| Formula | System | Theory | Remark | Result |
|---|---|---|---|---|
| the aqueous reaction H2O2 + Si(OH)(SiH3)2(OSiH3) → H2O + Si(OH)(SiH3)(OSiH3)2 | undissociated molecules at 1 mol/L in pure water, no explicit solvent | DLPNO-CCSD(T)/CBS//B3LYP-D4 plus ωB97M-V/SMD solvation | checked against only a few measurements | Gibbs energy of reaction at 25 °C -555.8 kJ/mol |
| aqueous-phase reaction between H2O and Si(OH)3(CH2Cl) forming CH3Cl and Si(OH)4 | in pure water, 1 M undissociated molecules, continuum solvation only | ωB97M-V/C-PCM//B3LYP-D4 | checked against only a few measurements | Gibbs energy of reaction at 25 °C -118.2 kJ/mol |
| aqueous-phase reaction between H3PO4 and Si(OH)2(NHSiH3)(CH2SiH3) giving Si(OH)2(CH2SiH3)(OP(O)(OH)2) and SiH3(NH2) | in pure water, 1 M undissociated molecules, continuum solvation only | ωB97M-V/C-PCM//B3LYP-D4 | checked against only a few measurements | Gibbs energy of reaction at 25 °C -42.5 kJ/mol |
| aqueous-phase reaction between HF and SiHF2(OH) forming SiF3(OH) and H2 | in pure water, 1 M undissociated molecules, continuum solvation only | ωB97M-V/SMD//B3LYP-D4 | checked against only a few measurements; the continuum hydrates HF too weakly | Gibbs energy of reaction at 25 °C -105.9 kJ/mol; electronic energy of reaction -101.8 kJ/mol |
| the aqueous reaction H2O2 + Zn(OH)(OSn(OH)3)(H2O)2 → Sn(OH)3(OOH) + Zn(OH)2(H2O)2 | undissociated molecules at 1 mol/L in pure water, no explicit solvent | r2SCAN-D4/SMD//B3LYP-D4 | checked against only a few measurements | Gibbs energy of reaction at 25 °C 19.7 kJ/mol |
| aqueous reaction HF + [SiH(OH)(BH3)(SiH3)]⁻ → [SiF(OH)(BH3)(SiH3)]⁻ + H2 | in pure water, 1 M undissociated molecules, continuum solvation only | ωB97M-V/SMD//B3LYP-D4 | ωB97M-V favors borates' fluorination far too much, to judge by measurements; the continuum hydrates HF too weakly; continuum solvation is poor at so high a charge | Gibbs energy of reaction at 25 °C -121.1 kJ/mol; electronic energy of reaction -119.7 kJ/mol |
| aqueous-phase reaction between H2O and GaCl2(SbH2)(H2O) forming GaCl2(OH)(H2O) and SbH3 | in pure water, 1 M undissociated molecules, continuum solvation only | DLPNO-CCSD(T)/CBS//B3LYP-D4 plus ωB97M-V/SMD solvation | checked against only a few measurements | Gibbs energy of reaction at 25 °C 10.6 kJ/mol |
| formation of Sn(OH)3(OC(O)(CH3)) and Sn(OH)4 from Sn(OH)3(OSn(OH)3) and CH3COOH in water | in pure water, 1 M undissociated molecules, continuum solvation only | ωB97M-V/SMD//B3LYP-D4 | checked against only a few measurements | Gibbs energy of reaction at 25 °C 12.2 kJ/mol; electronic energy of reaction 27.0 kJ/mol |
| the aqueous reaction SiF3(OSi(OSiH3)3) + H3PO4 → SiF3(OP(O)(OH)2) + Si(OH)(OSiH3)3 | undissociated molecules at 1 mol/L in pure water, no explicit solvent | PBE0-D3(BJ)/SMD//B3LYP-D4 | checked against only a few measurements | Gibbs energy of reaction at 25 °C 20.4 kJ/mol |
| aqueous-phase reaction between CH3C(O)OOH and GeH2(OH)(SnH3) forming CH3COOH and GeH2(OH)(OSnH3) | in pure water, 1 M undissociated molecules, continuum solvation only | LC-ωPBE-D3(BJ)/SMD//B3LYP-D4 | checked against only a few measurements | Gibbs energy of reaction at 25 °C -363.4 kJ/mol |
| the aqueous reaction CH3C(O)OOH + Si(OH)(GeH3)3 → CH3COOH + Si(OH)(GeH3)2(OGeH3) | undissociated molecules at 1 mol/L in pure water, no explicit solvent | DLPNO-CCSD(T)/CBS//B3LYP-D4 plus ωB97M-V/SMD solvation | checked against only a few measurements | Gibbs energy of reaction at 25 °C -452.2 kJ/mol |
| formation of Si(OH)3(OP(O)(OH)2) and Ga(OH)3(H2O) from Si(OH)3(OGa(OH)2(H2O)) and H3PO4 in water | in pure water, 1 M undissociated molecules, continuum solvation only | LC-ωPBE-D3(BJ)/SMD//B3LYP-D4 | checked against only a few measurements | Gibbs energy of reaction at 25 °C 17.7 kJ/mol |
| aqueous-phase reaction between H2O and SiH(GeH3)2(SiH3) forming SiH(OH)(GeH3)2 and SiH4 | in pure water, 1 M undissociated molecules, continuum solvation only | LC-ωPBE-D3(BJ)/SMD//B3LYP-D4 | checked against only a few measurements | Gibbs energy of reaction at 25 °C -49.0 kJ/mol |
| aqueous [SiH2(BH3)(SiH2OH)]⁻ → [SiH3(BH3)]⁻ conversion by H2O with release of SiH2(OH)2 | in pure water, 1 M undissociated molecules, continuum solvation only | PBE0-D3(BJ)/SMD//B3LYP-D4 | checked against only a few measurements | Gibbs energy of reaction at 25 °C -93.5 kJ/mol |
| aqueous-phase reaction between HF and Ge(SiH3)3(OSiH3) forming GeF(SiH3)2(OSiH3) and SiH4 | in pure water, 1 M undissociated molecules, continuum solvation only | DLPNO-CCSD(T)/CBS//B3LYP-D4 plus ωB97M-V/SMD solvation | checked against only a few measurements; the continuum hydrates HF too weakly | Gibbs energy of reaction at 25 °C -43.5 kJ/mol |
| the aqueous reaction H2O + Ta(O)(OH)2(OTa(O)(OH)2) → Ta(O)(OH)3 + Ta(O)(OH)3 | undissociated molecules at 1 mol/L in pure water, no explicit solvent | DLPNO-CCSD(T)/CBS//B3LYP-D4 plus ωB97M-V/SMD solvation | checked against only a few measurements | Gibbs energy of reaction at 25 °C 13.6 kJ/mol |
| the aqueous reaction H2O + Sn(OH)3(OSi(OH)3) → Si(OH)4 + Sn(OH)4 | undissociated molecules at 1 mol/L in pure water, no explicit solvent | ωB97M-V/C-PCM//B3LYP-D4 | checked against only a few measurements | Gibbs energy of reaction at 25 °C -5.3 kJ/mol |
| aqueous reaction H3PO4 + Si(OH)3(OSiF2(OSi(OH)3)) → SiF2(OSi(OH)3)(OP(O)(OH)2) + Si(OH)4 | in pure water, 1 M undissociated molecules, continuum solvation only | ωB97M-V/C-PCM//B3LYP-D4 | checked against only a few measurements | Gibbs energy of reaction at 25 °C 18.0 kJ/mol |
| aqueous reaction HF + H6O5Si3 (SMILES O[Si]1(O)O[SiH2]O[SiH2]O1) → SiF(OH)2(OSiH2OSiH2OH) | in pure water, 1 M undissociated molecules, continuum solvation only | ωB97M-V/SMD//B3LYP-D4 | checked against only a few measurements; the continuum hydrates HF too weakly | Gibbs energy of reaction at 25 °C -20.4 kJ/mol; electronic energy of reaction -56.4 kJ/mol |
| conversion of HF + SiF3(OSi(OSiH3)3) to SiF4 + Si(OH)(OSiH3)3 in water | in pure water, 1 M undissociated molecules, continuum solvation only | PBE0-D3(BJ)/SMD//B3LYP-D4 | checked against only a few measurements; the continuum hydrates HF too weakly | Gibbs energy of reaction at 25 °C -14.3 kJ/mol |
| conversion of H2O + Si(OH)3(OSiF2(OH)) to SiF2(OH)2 + Si(OH)4 in water | in pure water, 1 M undissociated molecules, continuum solvation only | DLPNO-CCSD(T)/CBS//B3LYP-D4 plus ωB97M-V/SMD solvation | checked against only a few measurements | Gibbs energy of reaction at 25 °C -0.2 kJ/mol |
| aqueous-phase reaction between H2O and SiH2(OH)(SiH2SiH3) forming SiH2(OH)2 and Si2H6 | in pure water, 1 M undissociated molecules, continuum solvation only | r2SCAN-D4/SMD//B3LYP-D4 | checked against only a few measurements | Gibbs energy of reaction at 25 °C -107.4 kJ/mol |
| aqueous-phase reaction between H2O2 and GeCl(OH)2(OGeH3) forming GeCl(OH)2(OOH) and GeH3(OH) | in pure water, 1 M undissociated molecules, continuum solvation only | LC-ωPBE-D3(BJ)/SMD//B3LYP-D4 | checked against only a few measurements | Gibbs energy of reaction at 25 °C 25.8 kJ/mol |
| the aqueous reaction Si(OH)2(OSiH3)(CH2CH3) + HF → SiF(OH)2(CH2CH3) + SiH3(OH) | undissociated molecules at 1 mol/L in pure water, no explicit solvent | r2SCAN-D4/SMD//B3LYP-D4 | checked against only a few measurements; the continuum hydrates HF too weakly | Gibbs energy of reaction at 25 °C -34.6 kJ/mol |